Computed values

According to PBEsol ΔSCF on r²SCAN+rVV10 geometries, a C atom (in C14H17Ru; bonded to 3 C and Ru) of reacted Ru(EtCp)2 (split into C14H17Ru (on Ir) and H (on Ir)) on clean Ir(111) (adsorbate coverage of 0.98 per nm²) (remark: not checked against measurements; other products may be lower) has a core-level C 1s binding-energy shift (relative to C bonded to 3 C and Ru in gaseous Ru(EtCp)2, after adding the adsorbate-free surface's work function) of 0.37 eV. At the r²SCAN+rVV10 level, the reaction AsH2C(CH3)3(g) → AsHC(CH3)3* + H* (dissociative adsorption) at the two atoms of one dimer (bare Si and bare Si) on otherwise chlorine-covered, 2×1-reconstructed (001) surface of silicon (calculated in a cell of 2.36 square nanometers) (remark: not checked against measurements) shows an adsorption energy before reaction (negative if bound) of -1.78 eV and a reaction energy (from the separated reactants to the product) of -2.58 eV. According to r²SCAN+rVV10, Ca/Ge co-substituted wurtzite AlN with cation-site fractions of 12.5% Ca and 12.5% Ge (fully relaxed, single Al36Ca6Ge6N48 SQS) has a static permittivity perpendicular to c (at fixed strain) of 8.85 and a static permittivity along c (at fixed strain) of 9.88. According to rev-vdW-DF2, the Al-terminated (110) facet of γ-phase TiAl with adsorbed H atoms (1.37 nm² of surface per periodic cell) (remark: not checked against measurements) has a mean formation energy per adsorbate (0.7 per nm², against H2(g)) of -0.57 eV, a mean formation energy per adsorbate (2.2 per nm², against H2(g)) of -0.58 eV, a mean formation energy per adsorbate (4.4 per nm², against H2(g)) of -0.55 eV, a mean formation energy per adsorbate (6.6 per nm², against H2(g)) of -0.50 eV, a mean formation energy per adsorbate (8.8 per nm², against H2(g)) of -0.44 eV and a mean formation energy per adsorbate (11.0 per nm², against H2(g)) of -0.38 eV. At the ωB97M-V//ωB97X-D3(BJ) level, gaseous HSCH2CH2S (remark: not checked against measurements) shows an adiabatic electron affinity of 2.29 eV. According to r2SCAN, an O atom (neighbours Ga at 1.86 Å (which has 4 O), Ga at 1.86 Å (4 O), Ga at 1.99 Å (4 O); 2.73 Å from the defect) at an O vacancy (charge +1; the missing O was bonded to 2 Ga and 1 Zn; nearest metals Zn at 1.6 Å, Ga at 1.7 Å, Ga at 3.1 Å, Ga at 3.3 Å and Ga at 3.3 Å) in a-GaZnO (Ga:Zn = 2:1) (remark: not checked against measurements; a learned potential made the glass; this form is never the stable one in HSE06) has an isotropic ¹⁷O hyperfine coupling of -116 MHz, a principal ¹⁷O hyperfine value (smallest in size) of -107 MHz, a principal ¹⁷O hyperfine value (middle in size) of -107 MHz and a principal ¹⁷O hyperfine value (largest in size) of -136 MHz. At the rev-vdW-DF2 level, Cu in place of one Rh atom in the top plane of the Rh(100) surface (remark: this method missed its lab check on pure metals) shows a substitution energy (Cu taken from solid Cu, Rh returned to solid Rh) of -0.16 eV and a segregation energy (from the like site 3.7 Å deep, negative if this site is favored) of -0.57 eV. According to optB88-vdW//rev-vdW-DF2, the deposition of Mo(s) from MoOCl3(g) and 3/2 H2O(g), releasing 5/4 O2(g) and 3 HCl(g) (remark: this method missed its lab check, putting depositions too far uphill) has an electronic reaction energy of 6.72 eV, a reaction free energy with each gas at 1 bar (200 °C) of 5.56 eV, a reaction free energy with each gas at 1 bar (300 °C) of 5.37 eV and a reaction free energy with each gas at 1 bar (400 °C) of 5.19 eV. According to RPBE + Boltzmann transport, delta-AuSn (remark: the same calculation in r2SCAN missed its lab check) has a phonon-limited resistivity at 295 K (along a) of 11.9 μΩ cm, a phonon-limited resistivity at 295 K (along c) of 17.1 μΩ cm and a phonon-limited resistivity at 295 K (averaged over directions) of 13.3 μΩ cm. At the ωB97X-D3(BJ) level, the transition state of the gas-phase protolysis IrCp(CO)2 + HCOOH → Ir(HCOO)(CO)2 + CpH (on the singlet potential energy surface) shows a H-C distance (forming bond) of 1.43 Å and a H-C Mayer bond order (forming bond) of 0.45. At the optB88-vdW//rev-vdW-DF2 level, Ta(NH2)F2(ads) → Ta(NH2)F(ads) + F(ads) on ε-TaN(10-11) (N termination) (remark: this method puts whole depositions too far uphill) shows a reaction energy (each species adsorbed separately) of -0.34 eV. At the LAK on r²SCAN geometries level, 3C-SiC (F-43m) with B on 6.25% of the C sites (3.0×10²¹ cm⁻³) (periodic array of neutral dopants, at the undoped r2SCAN lattice, no spin-orbit coupling) (remark: not checked against measurements) shows a shift on doping of the lowest level into which the valence band edge splits of -0.631 eV, a spectral weight of the lowest level into which the valence band edge splits of 24 %, a shift on doping of the second-lowest level into which the valence band edge splits of 0.475 eV and a spectral weight of the second-lowest level into which the valence band edge splits of 74 %. At the PBEsol ΔSCF on r²SCAN geometries level, a Hf atom (bonded to 5 O at 2.05 to 2.48 Å and 1 N at 2.33 Å; 1.8 Å from the defect's centre; 2.4 Å into the amorphous HfO2 from the electrode's outer plane) at an O vacancy (2.0 Å into the amorphous HfO2 from the electrode's outer plane) in a stack of metal-insulator-metal stack (amorphous HfO2, TiN(001) electrodes) (remark: atoms' shifts narrowly missed their lab check; one small model of the interface; the stack has a lower, rebuilt form; a final state screened by an electron from the metal, up to 1 eV under the poorly screened one; the frozen core made Hf's shifts 21% too large in test molecules) shows a core-level Hf 4f binding-energy shift (relative to the same atom without the defect) of -0.69 eV, an initial-state part of the Hf 4f shift (relative to the same atom without the defect) of -0.05 eV and a final-state (screening) part of the Hf 4f shift (relative to the same atom without the defect) of -0.64 eV. At the ωB97M-V//ωB97X-D3(BJ) level, the gas-phase dissociation GeMe3(OPh)⁺ → GeMe3⁺ + OPh (remark: not checked against measurements) shows a dissociation energy at 0 K of 2.10 eV. At the HSE06 on r²SCAN+rVV10 geometries level, a freestanding (110)-oriented rutile TiO2 (P42/mnm) film 4 cation layers thick (εxx = εyy = +2%, clean slab) (remark: not checked against measurements) shows a surface energy (mean of both faces, relative to the equally strained crystal) of 0.49 J/m2 and a magnitude of the difference between its faces' vacuum levels of 0.00 eV. At the r²SCAN on r²SCAN+rVV10 geometries level, an F atom (bonded to Si of the surface) of reacted CF2 (split into CF (on Ni and Si) and F (on Si)) on bare NiSi (010) substrate (Pnma axes, b < a, c) (adsorbate coverage of 0.89 per nm²) (remark: the thin slab distorts; the surface is metastable, as it has a lower form; other products may be lower) shows a Bader charge of F (ground state) of -0.87 e, a Bader charge of F (with the core hole, counting its charge) of -0.09 e and an adsorbate's gain of Bader electrons with the core hole (which overstates the charge transfer) of 0.24. At the r²SCAN+rVV10//rev-vdW-DF2 level, HCOOH* → HCO* + OH* on CO/Ru(0001) (CO precoverage = 9.8 nm⁻²) (1.02 nm² of surface per periodic cell) (remark: the same calculation in rev-vdW-DF2 missed its lab check on clean surfaces' barriers; the barrier may be too high, as the path starts above the reactants' lowest state) shows an activation barrier from the adsorbed reactant of 1.06 eV, a reverse activation barrier from the separately adsorbed products of 1.12 eV and an energy of the transition state less that on the clean surface, both relative to the gas of 0.44 eV. According to transition-state theory on optB88-vdW//r²SCAN+rVV10, the reaction O-H* + Hf(NO3)4 → O-Hf(NO3)3* + HNO3 on amorphous MoO3 with 4.1 × 10¹⁴ OH/cm² (model of Mo native oxide) (1.46 nm² periodic slab, gas held at 10 Pa) (remark: r2SCAN+rVV10 missed its lab check on sticking probabilities; one patch of a glass that a learned potential made) has a Arrhenius activation energy of the reaction from the adsorbed state (250 °C) of 0.45 eV, a log10 of the rate constant of the reaction from the adsorbed state in s⁻¹ (250 °C) of 9.8, a log10 of the reverse rate constant in s⁻¹ (250 °C) of 12.9 and a log10 of the reaction probability per collision (250 °C) of 0.0. At the LC-ωPBE-D3(BJ)/SMD//B3LYP-D4 level, the aqueous oxidation of the Ge-Si bond of Ge(SiH3)(OH)2-SiH3 (a cluster model of SiGe) by Br2 (3 further explicit waters, etchant at 1 mol/L, one-step oxidation) (remark: this method missed its lab check) shows a Gibbs energy of the reactant complex relative to the separated reactants (25 °C) of 24.5 kJ/mol, a Gibbs energy of the transition state relative to the separated reactants (Ge-Br forms, Si-Br forms, Ge-Si breaks and Br-Br breaks, 25 °C) of 100.0 kJ/mol and a Gibbs energy of the product complex relative to the separated reactants (25 °C) of -285.1 kJ/mol. According to transition-state theory on r²SCAN+rVV10, methoxo(methyl)bis(methylcyclopentadienyl)hafnium adsorbed on β-Si3N4(0001) with 6.0 OH and 6.0 NH per nm² (1.50 nm² cell) (remark: not checked against measurements; the slab has a lower form) has a Arrhenius activation energy of molecular desorption (250 °C) of 1.01 eV, a log10 of the prefactor of molecular desorption in s⁻¹ (250 °C) of 19.7, a log10 of the rate constant of molecular desorption in s⁻¹ (150 °C) of 7.6, a log10 of the rate constant of molecular desorption in s⁻¹ (250 °C) of 9.9, a log10 of the rate constant of molecular desorption in s⁻¹ (350 °C) of 11.5 and a log10 of the rate constant of molecular desorption in s⁻¹ (450 °C) of 12.6. At the r²SCAN-D4//ωB97X-D3(BJ) level, the gas-phase dissociative ionization e⁻ + Co(MeCp)(CO) → Co(CO)⁺ + MeCp + 2 e⁻ (remark: not checked against measurements) shows a thermochemical threshold energy at 0 K of 11.07 eV. According to transition-state theory on HSE06-D3(BJ)//r²SCAN+rVV10, the reaction HfCl4 → HfCl3* + Cl* on a-HfO2 with an OH site density of 6.7 sites/nm² (1.19 nm² periodic slab, gas held at 10 Pa) (remark: r2SCAN+rVV10 missed its lab check on sticking probabilities; one patch of a glass that a learned potential made) has a log10 of the rate constant of the reaction from the adsorbed state in s⁻¹ (250 °C) of 5.4. At the PBEsol on r²SCAN geometries level, the antiphase boundary on (112) in InAs [F-43m] (after sliding sideways from the ideal structure, mean of two inequivalent boundaries) (remark: not checked against measurements; the two boundaries charge each other, so it depends on their spacing) shows a fault energy of 501 mJ/m². According to HISS, an N vacancy near the interface of Si2N2O on Si(001) (0.4 Å into the Si from interface 2, at a site bonded to 3 Si, Fermi level at the VBM of Si, against N2 molecules) (remark: one site in one model; the carrier is trapped on other atoms nearby; not checked against measurements) has a formation energy (charge +2) of 1.48 eV.